r2SCAN+rVV10 run on cubic V (Pm-3n, #223), (2 1 1) surface plane finished: work function Φ = 4.19 eV; vs observed: V (Im-3m): work function = 4.13 eV (thermionic emission)
r2SCAN+rVV10 run on tetragonal In4SiSb2Te (I-42m, #121) finished: magnetic moment per atom = 0.00 μ_B/atom
HSE06, as a correction to r2SCAN+rVV10 run on monoclinic Ho(OH)2Br (P2_1/m, #11), (0 0 1) surface plane (remark: 4f levels left out) finished: ionization energy I from DFT-HSE06 = 7.52 eV, E_vac − E_CBM (HSE06, most stable face) = 2.33 eV
r2SCAN run on tetragonal Nb3Si (I-4, #82), (1 1 0) surface plane finished: meta-GGA (r2SCAN) adsorption energy for *O = -2.374 eV
r2SCAN+rVV10, against HSE06's band edges run on trigonal Bi4SiSe7 (P-3m1, #164), S atom occupying a Si lattice site finished: donor depth below Ec = 0.29 eV, depth of the defect's deepest level from the nearer band edge = 0.29 eV
r2SCAN run on trigonal Ga16MoSi15O48 (P312, #149), (1 1 -1) surface plane finished: surface energy per unit area = 1.14 J/m²
r2SCAN run on Hf3Pd3Al2 (P63/mcm) finished: bulk modulus B0 = 152 GPa
r2SCAN+rVV10 run on tetragonal ordered Cd0.5Zn0.5PbAs2 (I-4, #82) finished: formation energy per atom = -0.06 eV per atom
r2SCAN+rVV10 run on beta-Sr2SiO4 finished: mass density = 4.60 g cm⁻³, energy above the convex hull of competing phases = -64 meV atom⁻¹, atomization energy per atom = 6.23 eV per atom; vs observed: Sr2SiO4 (phase not stated): density = 4.5 g/cm³
r2SCAN run on tetragonal Zr2Be2Pb (P4/mbm, #127), (1 0 0) surface plane finished: work function Φ = 3.42 eV
r2SCAN run on monoclinic HfTa5C5 (C2/m, #12), Au at infinite dilution finished: solution energy of Au relative to its pure element = 3.27 eV, heat of solution of gold at its solubility limit = 3.44 eV, volume change per Au solute atom = 4.1 Å³
r2SCAN+rVV10 run on orthorhombic Bi3Se2Br (Cmmm, #65), (0 4 1) surface plane (remark: perhaps lowered by a distortion) finished: surface energy per unit area = 0.15 J/m²
r2SCAN+rVV10 run on wurtzite-stannite Cu2MnSiSe4 finished: shear modulus μ = 24 GPa, E-modulus = 65 GPa
r2SCAN+rVV10 run on beta-LaYbS3 finished: shear modulus μ = 34 GPa, E-modulus = 88 GPa
vdW-DF-cx run on NaTlO2 (R-3m) finished: mass density = 7.89 g cm⁻³, energy above the convex hull of competing phases = -163 meV atom⁻¹
r2SCAN run on RbNi5Sb3 (Cmcm) finished: magnetic moment per atom = 0.00 μ_B/atom
r2SCAN run on triclinic AuHf7O16 (P1, #1) finished: formation energy per atom = -3.19 eV per atom
r2SCAN run on cubic Nd63Hf (Fm-3m, #225) (remark: 4f moments left out) finished: magnetic moment per atom = 0.00 μ_B/atom
r2SCAN run on triclinic Al2Si4O10(O2) (P-1, #2) finished: high-frequency dielectric constant ε∞ (r2SCAN) = 2.41
r2SCAN run on hexagonal Ta2BS (P6_3/mmc, #194) finished: formation energy per atom = -0.95 eV per atom
r2SCAN run on orthorhombic Ca3Cu4 (Immm, #71) finished: formation energy per atom = -0.09 eV per atom
LDA against the same mixture relaxed again run on rhombohedral V5Al2C3 (R-3m, #166), compare: mixture finished: LDA decomposition energy (compound minus competing-phase mixture) = 1 meV atom⁻¹
r2SCAN run on Zr2ZnN (Cmcm), (150) surface finished: work function Φ = 3.46 eV
LDA run on rhombohedral AlTiN2 (R-3m, #166) finished: bulk modulus B0 = 294 GPa